{"compound": "HP-Bi2O3", "space_group": "P31c", "experiment": "Bi2O3 (P21/c): cohesive energy = 1735.6 kJ/mol (298 K, standard enthalpy of atomisation); Bi2O3 (bismite, P21/c): density = 9 g/cm³", "method": "DFT (r2SCAN)", "density [g/cm³]": 9.64, "formation energy with respect to competing phases [meV per atom]": 35, "energy of cohesion [eV/atom]": 3.87}